{"formula": "rock-salt HfC", "sg": "Fm-3m", "xc": "WC", "volume per atom [Å³ per atom]": 12.3}
{"formula": "ordered BiSbSe1.5Te1.5", "sg": "Pm, #6", "case": "two-dimensional (2D) nanosheet, number of layers: 1", "xc": "LDA", "VBM depth below vacuum [eV]": 5.42}